Relaxed structures from a DFT study of the reaction O-H* + O-Al(OH)2* → (O)2Al(OH)* + H2O (condensation; following O-H* + AlMe3 → O-AlMe2* + CH4 and then O-AlMe2* + H2O → O-AlMe(OH)* + CH4 and then O-AlMe(OH)* + H2O → O-Al(OH)2* + CH4; the grafted Al is bonded to one O and one OH of the surface) on hydroxylated α-Al2O3(0001), with 15.3 bridging OH per nm²

They can include metastable forms, forms that only their symmetry keeps from distorting, and reference structures, such as a clean host or a free molecule. Many lattices were held, and may come from another functional. Learned potentials proposed many of the starting structures, and made any amorphous part.

A slab (50 Al, 22 H and 86 O atoms), relaxed in r2SCAN+rVV10 with the first 35 atoms held:
158
Lattice="12.5758 0 0 -6.2879 10.891 0 0 0 22.5" pbc="T T F"
Al 0.001 0 6
Al 8.085 1.556 6
Al 3.594 3.112 6
Al -0.897 4.668 6
Al 7.187 6.224 6
Al 2.696 7.78 6
Al -1.796 9.335 6
O 11.002 0.59 6.137
O 1.299 1.069 6.137
O 3.871 1.453 6.137
O 6.511 2.146 6.137
O 9.383 2.625 6.137
O -0.621 3.009 6.137
O 2.019 3.702 6.137
O 4.892 4.181 6.137
O 7.464 4.565 6.137
O -2.472 5.258 6.137
O 0.401 5.737 6.137
O 2.972 6.121 6.137
O 5.612 6.814 6.137
O -4.091 7.293 6.137
O -1.519 7.677 6.137
O 1.121 8.369 6.137
O 3.994 8.848 6.137
O 6.565 9.233 6.137
O -3.37 9.925 6.137
O -0.498 10.404 6.137
O 2.074 10.788 6.137
Al 5.39 1.038 7.002
Al 0.899 2.594 7.002
Al 8.984 4.149 7.002
Al 4.492 5.705 7.002
Al 0.001 7.261 7.002
Al -4.49 8.817 7.002
Al 3.594 10.373 7.002
Al 2.694 0.516 7.28
Al 10.779 2.072 7.28
Al 6.292 3.63 7.278
Al 1.797 5.191 7.275
Al -2.695 6.744 7.277
Al 5.39 8.298 7.281
Al 0.9 9.855 7.279
O 4.272 0.072 8.284
O 6.786 0.56 8.278
O 9.601 0.932 8.279
O -0.214 1.621 8.283
O 2.295 2.116 8.284
O 5.107 2.488 8.283
O 7.872 3.175 8.282
O 10.384 3.666 8.279
O 0.616 4.041 8.282
O 3.381 4.728 8.273
O 5.892 5.221 8.278
O 8.703 5.595 8.278
O -1.12 6.293 8.269
O 1.397 6.786 8.271
O 4.213 7.154 8.27
O 6.974 7.843 8.278
O -3.096 8.34 8.274
O -0.289 8.717 8.275
O 2.479 9.404 8.276
O 4.991 9.893 8.276
O -4.776 10.268 8.281
Al 3.598 3.113 9.139
Al -0.907 4.672 9.145
Al 8.091 1.55 9.155
Al 7.195 6.22 9.152
Al 2.701 7.787 9.16
Al -1.804 9.337 9.153
Al 6.284 10.883 9.155
Al 5.391 1.036 9.611
Al 0.893 2.585 9.601
Al 8.985 4.142 9.615
Al 4.509 5.711 9.596
Al -0.012 7.286 9.592
Al -4.499 8.808 9.611
Al 3.591 10.363 9.617
O 0.186 5.636 10.414
O 2.979 6.333 10.41
O 8.36 0.124 10.459
O 11.188 0.473 10.471
O 1.106 0.961 10.474
O 3.855 1.683 10.469
O 6.696 2.035 10.466
O 9.207 2.519 10.476
O -0.6 3.223 10.487
O 2.211 3.61 10.472
O 4.699 4.08 10.48
O 7.465 4.782 10.464
O -2.278 5.129 10.468
O 5.811 6.693 10.453
O 8.31 7.178 10.462
O -1.527 7.906 10.454
O 1.303 8.253 10.455
O 3.797 8.731 10.46
O 6.555 9.443 10.462
O -3.19 9.81 10.463
O -0.69 10.301 10.467
Al 1.767 5.264 11.232
Al 2.683 0.505 11.374
Al 10.794 2.066 11.412
Al 6.301 3.624 11.391
Al -2.676 6.731 11.384
Al 5.368 8.265 11.413
Al 0.906 9.849 11.384
Al 8.069 1.573 11.726
Al 3.588 3.125 11.7
Al -0.881 4.678 11.728
Al 7.176 6.239 11.717
Al -1.818 9.358 11.727
Al 6.244 10.851 11.723
Al 2.647 7.767 11.769
O 4.217 7.313 12.519
O -4.763 10.442 12.55
O 4.042 0.007 12.616
O 6.934 0.446 12.601
H 4.805 0.611 12.646
O 9.607 1.11 12.572
O 2.378 2.065 12.606
O 5.107 2.642 12.561
O 7.657 3.097 12.628
O -1.965 3.545 12.636
O 0.751 4.324 12.578
O 6.023 5.11 12.59
O 8.72 5.752 12.56
O -1.286 6.206 12.597
O 1.593 6.576 12.579
H -0.523 6.813 12.628
O 6.775 7.751 12.62
O -2.931 8.214 12.613
H 7.53 8.362 12.635
O -0.274 8.879 12.553
O 2.252 9.316 12.62
O 5.112 9.745 12.595
O -0.448 1.453 12.672
H 1.069 3.412 12.655
H 8.398 3.728 12.659
O 3.25 4.633 12.728
H 4.063 5.192 12.701
H 3.033 9.895 12.656
H 0.398 1.896 12.798
H 7.317 0.146 13.431
H -2.528 7.923 13.436
H 9.78 1.339 13.486
H 2.71 1.802 13.471
H 5.293 2.859 13.476
H -1.593 3.319 13.495
H 6.346 4.877 13.464
H 8.885 5.999 13.472
H 4.225 7.226 13.49
H -0.05 9.039 13.471
H 5.389 9.433 13.461
H -4.558 10.544 13.478
Al 2.042 5.494 13.91
O 3.285 6.402 14.802
O 1.159 4.607 15.124
H 3.273 6.453 15.756
H 1.423 4.752 16.034

A slab (50 Al, 22 H and 86 O atoms), relaxed in r2SCAN+rVV10 with the first 35 atoms held:
158
Lattice="12.5758 0 0 -6.2879 10.891 0 0 0 22.5" pbc="T T F"
Al 0.001 0 6
Al 8.085 1.556 6
Al 3.594 3.112 6
Al -0.897 4.668 6
Al 7.187 6.224 6
Al 2.696 7.78 6
Al -1.796 9.335 6
O 11.002 0.59 6.137
O 1.299 1.069 6.137
O 3.871 1.453 6.137
O 6.511 2.146 6.137
O 9.383 2.625 6.137
O -0.621 3.009 6.137
O 2.019 3.702 6.137
O 4.892 4.181 6.137
O 7.464 4.565 6.137
O -2.472 5.258 6.137
O 0.401 5.737 6.137
O 2.972 6.121 6.137
O 5.612 6.814 6.137
O -4.091 7.293 6.137
O -1.519 7.677 6.137
O 1.121 8.369 6.137
O 3.994 8.848 6.137
O 6.565 9.233 6.137
O -3.37 9.925 6.137
O -0.498 10.404 6.137
O 2.074 10.788 6.137
Al 5.39 1.038 7.002
Al 0.899 2.594 7.002
Al 8.984 4.149 7.002
Al 4.492 5.705 7.002
Al 0.001 7.261 7.002
Al -4.49 8.817 7.002
Al 3.594 10.373 7.002
Al 2.696 0.521 7.278
Al 10.781 2.072 7.279
Al 6.287 3.631 7.281
Al 1.801 5.187 7.281
Al -2.695 6.742 7.275
Al 5.388 8.298 7.28
Al 0.901 9.854 7.278
O 4.276 0.066 8.276
O 6.788 0.559 8.278
O 9.601 0.935 8.276
O -0.213 1.622 8.275
O 2.298 2.115 8.277
O 5.108 2.486 8.278
O 7.87 3.18 8.283
O 10.378 3.678 8.28
O 0.619 4.044 8.274
O 3.379 4.733 8.279
O 5.891 5.224 8.275
O 8.701 5.601 8.285
O -1.12 6.288 8.278
O 1.394 6.779 8.279
O 4.206 7.153 8.279
O 6.971 7.847 8.278
O -3.093 8.335 8.277
O -0.289 8.707 8.274
O 2.482 9.402 8.274
O 4.993 9.895 8.275
O -4.772 10.266 8.278
Al -0.889 4.667 9.128
Al 7.177 6.222 9.143
Al -1.796 9.335 9.135
Al 0.001 0.002 9.15
Al 8.09 1.555 9.15
Al 3.594 3.113 9.158
Al 2.695 7.779 9.163
Al 5.389 1.039 9.607
Al 0.912 2.594 9.612
Al 8.979 4.15 9.612
Al 4.473 5.704 9.618
Al 0.008 7.253 9.607
Al -4.501 8.826 9.601
Al 3.596 10.365 9.605
O -0.639 3.215 10.432
O 1.303 8.274 10.435
O 8.368 0.128 10.451
O 11.188 0.473 10.461
O 1.118 0.957 10.461
O 3.873 1.672 10.458
O 6.698 2.031 10.468
O 9.196 2.523 10.468
O 2.205 3.594 10.47
O 4.712 4.073 10.46
O 7.47 4.793 10.474
O -2.298 5.153 10.506
O 0.187 5.625 10.466
O 2.958 6.341 10.471
O 5.796 6.699 10.46
O 8.292 7.196 10.461
O -1.518 7.876 10.474
O 3.804 8.738 10.46
O 6.562 9.455 10.461
O -3.177 9.803 10.456
O -0.676 10.285 10.455
Al 2.709 0.512 11.389
Al 10.773 2.055 11.381
Al 6.285 3.625 11.393
Al -2.726 6.76 11.355
Al 5.376 8.298 11.39
Al 0.929 9.849 11.357
Al 1.794 5.207 11.479
Al -0.012 0.02 11.718
Al 8.056 1.568 11.722
Al 3.567 3.138 11.723
Al -0.877 4.617 11.658
Al 7.149 6.239 11.705
Al 2.653 7.764 11.746
Al -1.799 9.346 11.687
O 4.222 7.32 12.55
O 6.936 0.413 12.595
H 4.83 0.595 12.647
O 9.602 1.106 12.562
O -0.422 1.545 12.611
O 2.458 1.979 12.597
H 0.322 2.177 12.646
O 5.115 2.649 12.561
O 7.658 3.086 12.633
O -2.025 3.564 12.624
O 0.619 4.194 12.553
O 3.178 4.642 12.631
O 6.052 5.107 12.613
O 8.701 5.839 12.637
O 1.51 6.703 12.597
O 6.768 7.767 12.618
O -2.89 8.215 12.616
H 7.494 8.416 12.622
O -0.247 8.835 12.573
O 2.28 9.322 12.602
O 5.14 9.785 12.598
H 3.047 9.919 12.628
O -4.759 10.42 12.561
O -2.195 10.85 12.612
H 8.425 3.681 12.685
H 3.902 5.286 12.69
O -1.29 6.154 12.723
H 7.328 0.119 13.424
H -1.576 3.248 13.416
H 6.456 4.821 13.437
H -1.851 5.733 13.395
H 8.638 6.389 13.426
H -0.258 9.274 13.442
H 5.493 9.502 13.445
H 9.772 1.346 13.474
H 2.821 1.732 13.451
H 5.269 2.909 13.47
H 0.652 4.53 13.487
H 4.348 7.496 13.482
H -2.508 8.103 13.496
H -4.59 10.68 13.467
Al 0.141 6.981 13.634
O 0.239 5.541 14.744
O -0.476 8.123 14.851
H 0.952 5.515 15.383
H -0.497 7.764 15.74

A slab (50 Al, 22 H and 86 O atoms), relaxed in r2SCAN+rVV10 with the first 35 atoms held:
158
Lattice="12.5758 0 0 -6.2879 10.891 0 0 0 22.5" pbc="T T F"
Al 0.001 0 6
Al 8.085 1.556 6
Al 3.594 3.112 6
Al -0.897 4.668 6
Al 7.187 6.224 6
Al 2.696 7.78 6
Al -1.796 9.335 6
O 11.002 0.59 6.137
O 1.299 1.069 6.137
O 3.871 1.453 6.137
O 6.511 2.146 6.137
O 9.383 2.625 6.137
O -0.621 3.009 6.137
O 2.019 3.702 6.137
O 4.892 4.181 6.137
O 7.464 4.565 6.137
O -2.472 5.258 6.137
O 0.401 5.737 6.137
O 2.972 6.121 6.137
O 5.612 6.814 6.137
O -4.091 7.293 6.137
O -1.519 7.677 6.137
O 1.121 8.369 6.137
O 3.994 8.848 6.137
O 6.565 9.233 6.137
O -3.37 9.925 6.137
O -0.498 10.404 6.137
O 2.074 10.788 6.137
Al 5.39 1.038 7.002
Al 0.899 2.594 7.002
Al 8.984 4.149 7.002
Al 4.492 5.705 7.002
Al 0.001 7.261 7.002
Al -4.49 8.817 7.002
Al 3.594 10.373 7.002
Al 2.694 0.519 7.281
Al 10.78 2.072 7.279
Al 6.29 3.63 7.277
Al 1.798 5.188 7.278
Al -2.695 6.743 7.277
Al 5.39 8.299 7.28
Al 0.9 9.854 7.277
O 4.276 0.069 8.282
O 6.787 0.557 8.275
O 9.6 0.93 8.275
O -0.212 1.622 8.276
O 2.297 2.122 8.287
O 5.11 2.489 8.283
O 7.869 3.176 8.279
O 10.377 3.669 8.271
O 0.621 4.046 8.283
O 3.381 4.729 8.281
O 5.889 5.222 8.279
O 8.698 5.598 8.276
O -1.119 6.291 8.271
O 1.398 6.783 8.275
O 4.209 7.151 8.277
O 6.972 7.847 8.277
O -3.094 8.34 8.275
O -0.285 8.712 8.277
O 2.477 9.4 8.277
O 4.992 9.893 8.275
O -4.773 10.27 8.278
Al 8.089 1.549 9.149
Al -0.908 4.665 9.14
Al 7.189 6.224 9.147
Al 0.001 0 9.151
Al 3.602 3.112 9.153
Al 2.698 7.78 9.159
Al -1.801 9.335 9.151
Al 5.391 1.031 9.608
Al 0.899 2.597 9.613
Al 8.977 4.145 9.606
Al 4.496 5.707 9.605
Al -0.012 7.276 9.594
Al -4.494 8.818 9.609
Al 3.594 10.364 9.61
O -0.632 3.231 10.44
O 0.182 5.642 10.433
O 2.97 6.32 10.45
O 8.362 0.115 10.457
O 11.191 0.476 10.458
O 1.119 0.97 10.468
O 3.866 1.679 10.461
O 6.702 2.026 10.458
O 9.196 2.515 10.461
O 2.224 3.616 10.496
O 4.702 4.08 10.493
O 7.461 4.785 10.462
O -2.294 5.138 10.463
O 5.806 6.701 10.454
O 8.303 7.184 10.457
O -1.526 7.9 10.455
O 1.306 8.237 10.468
O 3.801 8.732 10.454
O 6.566 9.461 10.458
O -3.184 9.812 10.466
O -0.681 10.293 10.464
Al 1.726 5.231 11.303
Al 2.699 0.51 11.393
Al 10.782 2.067 11.379
Al 6.309 3.615 11.374
Al -2.691 6.734 11.382
Al 5.389 8.303 11.39
Al 0.912 9.837 11.382
Al 12.557 0.02 11.724
Al 8.068 1.563 11.719
Al 3.584 3.107 11.728
Al -0.922 4.671 11.713
Al 7.165 6.252 11.71
Al -1.811 9.347 11.719
Al 2.673 7.761 11.75
O 5.142 2.624 12.539
O 0.647 4.198 12.494
O 4.255 7.345 12.528
O 6.947 0.428 12.608
H 4.832 0.589 12.641
O 9.61 1.096 12.557
O -0.42 1.547 12.616
O 2.454 2.007 12.613
H 0.33 2.169 12.628
O 7.663 3.093 12.62
O -2.039 3.547 12.606
H 8.421 3.705 12.649
O 6.023 5.11 12.597
O 8.699 5.761 12.562
O -1.314 6.197 12.614
H -0.56 6.811 12.65
O 6.775 7.769 12.613
O -2.935 8.212 12.605
H 7.531 8.382 12.641
O -0.266 8.854 12.556
O 2.266 9.302 12.618
O 5.135 9.791 12.592
O -4.762 10.439 12.564
O -2.214 10.868 12.623
H 4.284 5.065 12.697
O 1.693 6.549 12.659
H 3.041 9.891 12.65
O 3.398 4.623 12.831
H 7.358 0.128 13.425
H -1.642 3.257 13.433
H 6.389 4.847 13.447
H -2.539 7.927 13.433
H 5.449 9.485 13.447
H 9.79 1.329 13.468
H 2.795 1.741 13.471
H 5.347 2.788 13.459
H 0.736 4.305 13.465
H 8.857 6.035 13.467
H 4.397 7.433 13.481
H -0.084 9.099 13.464
H -4.601 10.672 13.479
Al 2.506 5.736 13.979
O 1.481 4.697 14.945
O 3.585 6.669 14.97
H 0.948 5.056 15.654
H 3.645 6.493 15.909

A slab (50 Al, 22 H and 86 O atoms), relaxed in r2SCAN+rVV10 with the first 35 atoms held:
158
Lattice="12.5758 0 0 -6.2879 10.891 0 0 0 22.5" pbc="T T F"
Al 0.001 0 6
Al 8.085 1.556 6
Al 3.594 3.112 6
Al -0.897 4.668 6
Al 7.187 6.224 6
Al 2.696 7.78 6
Al -1.796 9.335 6
O 11.002 0.59 6.137
O 1.299 1.069 6.137
O 3.871 1.453 6.137
O 6.511 2.146 6.137
O 9.383 2.625 6.137
O -0.621 3.009 6.137
O 2.019 3.702 6.137
O 4.892 4.181 6.137
O 7.464 4.565 6.137
O -2.472 5.258 6.137
O 0.401 5.737 6.137
O 2.972 6.121 6.137
O 5.612 6.814 6.137
O -4.091 7.293 6.137
O -1.519 7.677 6.137
O 1.121 8.369 6.137
O 3.994 8.848 6.137
O 6.565 9.233 6.137
O -3.37 9.925 6.137
O -0.498 10.404 6.137
O 2.074 10.788 6.137
Al 5.39 1.038 7.002
Al 0.899 2.594 7.002
Al 8.984 4.149 7.002
Al 4.492 5.705 7.002
Al 0.001 7.261 7.002
Al -4.49 8.817 7.002
Al 3.594 10.373 7.002
Al 2.694 0.516 7.28
Al 10.779 2.072 7.281
Al 6.292 3.63 7.279
Al 1.797 5.191 7.275
Al -2.695 6.744 7.277
Al 5.39 8.298 7.28
Al 0.9 9.855 7.279
O 4.272 0.072 8.284
O 6.785 0.56 8.278
O 9.601 0.932 8.278
O -0.214 1.621 8.283
O 2.295 2.116 8.284
O 5.107 2.489 8.283
O 7.872 3.175 8.281
O 10.385 3.666 8.279
O 0.616 4.041 8.282
O 3.38 4.728 8.273
O 5.892 5.22 8.278
O 8.703 5.595 8.278
O -1.121 6.293 8.269
O 1.397 6.786 8.27
O 4.213 7.154 8.27
O 6.974 7.843 8.277
O -3.096 8.341 8.274
O -0.289 8.717 8.274
O 2.479 9.404 8.275
O 4.991 9.893 8.276
O -4.776 10.268 8.28
Al 3.598 3.113 9.14
Al -0.907 4.672 9.145
Al 8.091 1.55 9.154
Al 7.195 6.22 9.152
Al 2.701 7.787 9.159
Al -1.804 9.336 9.153
Al 6.284 10.883 9.155
Al 5.391 1.036 9.611
Al 0.893 2.585 9.602
Al 8.986 4.142 9.615
Al 4.509 5.711 9.595
Al -0.013 7.287 9.592
Al -4.5 8.808 9.611
Al 3.591 10.363 9.617
O 0.186 5.636 10.414
O 2.98 6.333 10.41
O 8.36 0.124 10.458
O 11.188 0.473 10.47
O 1.106 0.962 10.474
O 3.854 1.683 10.469
O 6.697 2.035 10.464
O 9.207 2.518 10.476
O -0.6 3.223 10.487
O 2.211 3.61 10.472
O 4.698 4.08 10.481
O 7.465 4.782 10.462
O -2.278 5.129 10.468
O 5.811 6.693 10.453
O 8.31 7.178 10.462
O -1.527 7.906 10.453
O 1.304 8.253 10.453
O 3.798 8.731 10.458
O 6.554 9.443 10.462
O -3.19 9.81 10.463
O -0.691 10.3 10.467
Al 1.766 5.265 11.231
Al 2.683 0.505 11.374
Al 10.793 2.066 11.412
Al 6.302 3.624 11.389
Al -2.676 6.731 11.386
Al 5.368 8.265 11.413
Al 0.906 9.848 11.384
Al 8.07 1.572 11.726
Al 3.588 3.125 11.702
Al -0.881 4.678 11.729
Al 7.175 6.24 11.717
Al -1.818 9.359 11.727
Al 6.244 10.851 11.723
Al 2.648 7.768 11.766
O 4.217 7.312 12.519
O -4.764 10.443 12.55
O 4.042 0.007 12.616
O 6.933 0.446 12.601
H 4.806 0.61 12.645
O 9.608 1.111 12.571
O 2.378 2.065 12.607
O 5.109 2.641 12.558
O 7.657 3.097 12.626
O -1.966 3.546 12.635
O 0.75 4.325 12.578
O 6.023 5.11 12.59
O 8.719 5.753 12.561
O -1.286 6.206 12.597
O 1.593 6.577 12.576
H -0.524 6.813 12.628
O 6.774 7.751 12.62
O -2.931 8.214 12.612
H 7.53 8.363 12.636
O -0.274 8.88 12.553
O 2.252 9.316 12.618
O 5.111 9.745 12.594
O -0.448 1.454 12.671
H 1.068 3.413 12.656
H 8.398 3.727 12.659
O 3.249 4.632 12.733
H 4.061 5.192 12.706
H 3.033 9.896 12.655
H 0.398 1.897 12.797
H 7.311 0.147 13.433
H -2.533 7.925 13.438
H 9.78 1.336 13.486
H 2.709 1.8 13.471
H 5.308 2.842 13.473
H -1.597 3.321 13.495
H 6.352 4.873 13.461
H 8.883 5.997 13.473
H 4.224 7.228 13.49
H -0.046 9.032 13.47
H 5.384 9.435 13.461
H -4.559 10.542 13.479
Al 2.037 5.5 13.909
O 3.263 6.429 14.803
O 1.153 4.617 15.125
H 3.299 6.409 15.758
H 1.39 4.789 16.037

A slab (50 Al, 22 H and 86 O atoms), relaxed in r2SCAN+rVV10 with the first 35 atoms held:
158
Lattice="12.5758 0 0 -6.2879 10.891 0 0 0 22.5" pbc="T T F"
Al 0.001 0 6
Al 8.085 1.556 6
Al 3.594 3.112 6
Al -0.897 4.668 6
Al 7.187 6.224 6
Al 2.696 7.78 6
Al -1.796 9.335 6
O 11.002 0.59 6.137
O 1.299 1.069 6.137
O 3.871 1.453 6.137
O 6.511 2.146 6.137
O 9.383 2.625 6.137
O -0.621 3.009 6.137
O 2.019 3.702 6.137
O 4.892 4.181 6.137
O 7.464 4.565 6.137
O -2.472 5.258 6.137
O 0.401 5.737 6.137
O 2.972 6.121 6.137
O 5.612 6.814 6.137
O -4.091 7.293 6.137
O -1.519 7.677 6.137
O 1.121 8.369 6.137
O 3.994 8.848 6.137
O 6.565 9.233 6.137
O -3.37 9.925 6.137
O -0.498 10.404 6.137
O 2.074 10.788 6.137
Al 5.39 1.038 7.002
Al 0.899 2.594 7.002
Al 8.984 4.149 7.002
Al 4.492 5.705 7.002
Al 0.001 7.261 7.002
Al -4.49 8.817 7.002
Al 3.594 10.373 7.002
Al 2.694 0.519 7.279
Al 10.779 2.074 7.28
Al 6.292 3.631 7.279
Al 1.796 5.189 7.277
Al -2.695 6.742 7.275
Al 5.389 8.297 7.281
Al 0.902 9.854 7.278
O 4.275 0.071 8.283
O 6.788 0.559 8.278
O 9.601 0.93 8.278
O -0.212 1.619 8.279
O 2.298 2.117 8.283
O 5.109 2.489 8.284
O 7.868 3.176 8.279
O 10.378 3.667 8.273
O 0.617 4.042 8.282
O 3.38 4.728 8.279
O 5.89 5.223 8.281
O 8.699 5.598 8.275
O -1.122 6.293 8.264
O 1.4 6.786 8.272
O 4.211 7.154 8.276
O 6.972 7.846 8.279
O -3.096 8.341 8.273
O -0.285 8.715 8.274
O 2.481 9.401 8.28
O 4.991 9.892 8.278
O -4.774 10.27 8.279
Al 3.6 3.11 9.148
Al -1.799 9.335 9.146
Al 8.091 1.552 9.151
Al -0.915 4.67 9.151
Al 7.193 6.222 9.153
Al 2.701 7.782 9.167
Al 6.287 10.886 9.151
Al 5.396 1.034 9.609
Al 0.891 2.595 9.605
Al 8.981 4.147 9.611
Al 4.504 5.709 9.601
Al -0.012 7.28 9.588
Al -4.497 8.811 9.607
Al 3.594 10.363 9.616
O 0.175 5.639 10.399
O 2.98 6.323 10.436
O -1.527 7.902 10.448
O 8.362 0.116 10.462
O 11.193 0.478 10.467
O 1.122 0.975 10.471
O 3.87 1.681 10.47
O 6.697 2.031 10.468
O 9.195 2.514 10.462
O -0.621 3.227 10.457
O 2.218 3.594 10.484
O 4.699 4.085 10.49
O 7.462 4.787 10.461
O -2.287 5.131 10.464
O 5.804 6.702 10.463
O 8.303 7.183 10.459
O 1.306 8.242 10.46
O 3.802 8.732 10.472
O 6.567 9.463 10.463
O -3.185 9.81 10.46
O -0.682 10.293 10.463
Al 1.721 5.225 11.238
Al 2.701 0.502 11.355
Al 10.777 2.077 11.385
Al 6.307 3.63 11.392
Al -2.682 6.722 11.378
Al 5.384 8.299 11.39
Al 0.914 9.833 11.382
Al -0.017 0.029 11.724
Al 8.065 1.565 11.721
Al 3.592 3.138 11.724
Al 7.171 6.249 11.721
Al -1.812 9.335 11.713
Al -0.87 4.67 11.751
Al 2.64 7.727 11.78
O 6.94 0.427 12.604
H 4.887 0.553 12.607
O 9.609 1.099 12.564
O -0.413 1.56 12.624
H 0.279 2.245 12.609
O 5.133 2.656 12.564
O 7.672 3.092 12.624
O -2.031 3.555 12.609
H 8.43 3.704 12.648
O 0.671 4.269 12.58
O 6.049 5.111 12.611
O 8.711 5.764 12.561
O -1.309 6.216 12.598
O 1.617 6.538 12.595
H -0.545 6.822 12.624
O 4.239 7.307 12.556
O 6.77 7.772 12.62
O -2.941 8.216 12.601
H 7.531 8.378 12.642
O -0.269 8.861 12.553
O 2.265 9.29 12.633
O 5.149 9.787 12.611
O -4.75 10.455 12.558
O -2.195 10.876 12.611
O 2.536 1.983 12.705
H 3.946 5.295 12.726
H 3.037 9.883 12.652
O 3.226 4.629 12.776
H 3.154 1.523 13.297
H 7.331 0.138 13.434
H -1.647 3.29 13.449
H 6.442 4.836 13.444
H -2.543 7.921 13.425
H 5.528 9.487 13.442
H 9.777 1.361 13.47
H 5.298 2.912 13.473
H 8.888 6.011 13.469
H 4.383 7.514 13.481
H -0.089 9.089 13.466
H -4.589 10.715 13.466
Al 1.663 5.166 13.76
H 1.906 2.787 14.076
O 1.978 3.48 14.783
O 1.362 5.865 15.321
H 1.149 6.799 15.294
H 1.289 3.366 15.446

A slab (50 Al, 20 H and 85 O atoms), relaxed in r2SCAN+rVV10 with the first 35 atoms held:
155
Lattice="12.5758 0 0 -6.2879 10.891 0 0 0 22.5" pbc="T T F"
Al 0.001 0 6
Al 8.085 1.556 6
Al 3.594 3.112 6
Al -0.897 4.668 6
Al 7.187 6.224 6
Al 2.696 7.78 6
Al -1.796 9.335 6
O 11.002 0.59 6.137
O 1.299 1.069 6.137
O 3.871 1.453 6.137
O 6.511 2.146 6.137
O 9.383 2.625 6.137
O -0.621 3.009 6.137
O 2.019 3.702 6.137
O 4.892 4.181 6.137
O 7.464 4.565 6.137
O -2.472 5.258 6.137
O 0.401 5.737 6.137
O 2.972 6.121 6.137
O 5.612 6.814 6.137
O -4.091 7.293 6.137
O -1.519 7.677 6.137
O 1.121 8.369 6.137
O 3.994 8.848 6.137
O 6.565 9.233 6.137
O -3.37 9.925 6.137
O -0.498 10.404 6.137
O 2.074 10.788 6.137
Al 5.39 1.038 7.002
Al 0.899 2.594 7.002
Al 8.984 4.149 7.002
Al 4.492 5.705 7.002
Al 0.001 7.261 7.002
Al -4.49 8.817 7.002
Al 3.594 10.373 7.002
Al 2.694 0.518 7.279
Al 10.779 2.073 7.28
Al 6.292 3.63 7.278
Al 1.797 5.188 7.275
Al -2.695 6.743 7.276
Al 5.391 8.298 7.28
Al 0.901 9.855 7.277
O 4.276 0.071 8.28
O 6.789 0.558 8.277
O 9.601 0.93 8.277
O -0.213 1.62 8.279
O 2.297 2.118 8.281
O 5.112 2.49 8.283
O 7.87 3.175 8.28
O 10.378 3.667 8.274
O 0.616 4.045 8.282
O 3.382 4.728 8.279
O 5.891 5.222 8.282
O 8.7 5.597 8.278
O -1.124 6.294 8.264
O 1.4 6.785 8.274
O 4.212 7.153 8.277
O 6.972 7.844 8.279
O -3.095 8.341 8.275
O -0.286 8.716 8.275
O 2.48 9.401 8.279
O 4.992 9.892 8.278
O -4.774 10.267 8.277
Al 3.602 3.106 9.148
Al -0.918 4.669 9.148
Al 8.092 1.551 9.152
Al 7.195 6.222 9.154
Al 2.702 7.785 9.161
Al -1.804 9.34 9.151
Al -6.286 10.886 9.153
Al 5.395 1.033 9.611
Al 0.892 2.586 9.606
Al 8.981 4.144 9.615
Al 4.509 5.704 9.601
Al -0.019 7.292 9.583
Al -4.494 8.813 9.61
Al 3.596 10.364 9.615
O 0.164 5.65 10.395
O 2.982 6.321 10.436
O 8.365 0.114 10.461
O 11.192 0.476 10.466
O 1.119 0.964 10.463
O 3.869 1.68 10.46
O 6.702 2.029 10.465
O 9.201 2.514 10.466
O -0.615 3.232 10.458
O 2.222 3.606 10.469
O 4.696 4.085 10.499
O 7.461 4.784 10.464
O -2.287 5.129 10.471
O 5.805 6.698 10.464
O 8.303 7.181 10.461
O -1.528 7.904 10.451
O 1.309 8.24 10.461
O 3.804 8.728 10.469
O 6.566 9.456 10.461
O -3.185 9.813 10.463
O -0.68 10.293 10.463
Al 1.709 5.23 11.175
Al 2.699 0.509 11.387
Al 10.789 2.075 11.391
Al 6.304 3.621 11.392
Al -2.684 6.723 11.38
Al 5.39 8.294 11.39
Al 0.914 9.835 11.384
Al 12.558 0.02 11.723
Al 8.072 1.564 11.722
Al 3.586 3.115 11.726
Al 7.169 6.241 11.723
Al -1.812 9.346 11.718
Al -0.869 4.666 11.756
Al 2.66 7.742 11.77
O 6.95 0.425 12.606
H 4.831 0.59 12.644
O 9.615 1.099 12.565
O -0.41 1.545 12.622
O 2.456 1.997 12.607
O 5.134 2.631 12.555
O 7.671 3.089 12.626
O -2.01 3.55 12.627
O 0.693 4.278 12.569
O 6.045 5.102 12.618
O 8.711 5.758 12.565
O -1.303 6.216 12.604
O 1.639 6.553 12.598
H -0.56 6.846 12.614
O 4.245 7.304 12.557
O 6.773 7.765 12.622
O -2.938 8.212 12.6
H 7.53 8.376 12.643
O -0.267 8.857 12.554
O 2.271 9.293 12.629
O 5.142 9.777 12.605
O -4.762 10.434 12.563
O -2.214 10.869 12.621
H 0.334 2.174 12.658
H 8.427 3.703 12.653
H 3.039 9.891 12.651
H 4.02 5.202 12.822
O 3.27 4.568 12.86
H 7.347 0.136 13.433
H 2.832 1.711 13.444
H -1.594 3.257 13.445
H 6.45 4.817 13.442
H -2.546 7.929 13.431
H 5.521 9.491 13.44
H 9.781 1.354 13.473
H 5.304 2.855 13.47
H 8.878 6.02 13.471
H 4.386 7.534 13.476
H -0.085 9.093 13.465
H -4.598 10.681 13.474
Al 1.724 5.171 13.655
O 1.801 5.12 15.353
H 1.132 5.469 15.939
